Simulation summary

At the PET-OMat-S (machine-learned potential) level, Ca2Pd4AgSb3 (calcium palladium silver antimonide) (P-4m2) (remark: without LO-TO splitting) shows a highest Γ-point phonon frequency of 210 cm^-1.

At the PET-OMat-S (machine-learned potential) level, CuAl intermetallic (Pm-3m) (with the lattice vectors of NiAl) (remark: without LO-TO splitting) shows a highest Γ-point phonon frequency of 301 cm^-1.

At the hybrid DFT (HSE06) level, MgIr2Sn2 intermetallic (P4/nmm) (remark: without LO-TO splitting) shows a highest Γ-point phonon frequency of 246 cm^-1.

At the DFT (PBEsol) level, NaCa4Ta3O12 (sodium calcium tantalum oxide) (Im-3m) (remark: without LO-TO splitting) shows a highest Γ-point phonon frequency of 903 cm^-1.